Calculated properties

| formula | symmetry | method | modulus of rigidity (G) [GPa] | tensile modulus [GPa] | Poisson ratio | mass density [g/cc] | bulk modulus [GPa] | universal elastic anisotropy (AU) |
|---|---|---|---|---|---|---|---|---|
| BaSrIr2 | Amm2 | r²SCAN | 21.9 | 58.2 | 0.33 | 8.57 | 52.2 | 1.8 |
| DyCdGa | P-62m | r²SCAN | 55.1 | 133 | 0.21 | 8.75 | 76.6 | 0.16 |
| Al2PdSr2 | C2/c, No. 15 | r²SCAN | 20.9 | 53.8 | 0.29 | 4.11 | 41.2 | 1.2 |
| CrMnTiV | P4mm, No. 99 | r²SCAN | 61.6 | 148 | 0.20 | 6.15 | 82.7 | 0.33 |
| HfNi8Y3 | R3m, No. 160 | r²SCAN | 60.4 | 159 | 0.31 | 8.65 | 142 | 0.19 |
| C10H8ClN3O2 | P-1, No. 2 | r2SCAN+rVV10 | 4.9 | 12.8 | 0.31 | 1.55 | 10.5 | 5.4 |
| In8Mg2Sn | P4/mmm, No. 123 | r²SCAN | 8.5 | 24.1 | 0.41 | 6.36 | 43.5 | 0.47 |
| Ca2CuP3Pt7 | I-4m2, No. 119 | r²SCAN | 54.0 | 146 | 0.35 | 12.3 | 166 | 0.02 |
| Rb3Sr2NpSe6 | C2/m | r2SCAN+rVV10 | 18.4 | 46.4 | 0.26 | 4.83 | 32.2 | 0.72 |
| AuSb2Sc | P4/nmm, No. 129 | r²SCAN | 20.3 | 56.1 | 0.38 | 8.96 | 78.4 | 0.39 |
| MgCu2In | Fm-3m | r²SCAN | 43.4 | 113 | 0.30 | 7.09 | 94.1 | 3.1 |
| C2H10Li2N2O8S2 | C2/c | r2SCAN+rVV10 | 18.5 | 47.3 | 0.28 | 2.03 | 35.2 | 0.39 |
| Ag3Bi3S8Sn | R-3m, No. 166 | r²SCAN | 20.4 | 54.8 | 0.35 | 6.30 | 58.4 | 0.78 |
| MnSiS4 | C2/m | r2SCAN+rVV10 | 29.3 | 71.3 | 0.22 | 3.19 | 27.9 | 8.0 |
| AuMgO2 | Cmmm, No. 65 | r²SCAN | 59.3 | 157 | 0.32 | 8.77 | 145 | 2.7 |
| GaIn5Sr6 | Cmmm, No. 65 | r²SCAN | 19.8 | 49.1 | 0.24 | 4.95 | 31.2 | 1.8 |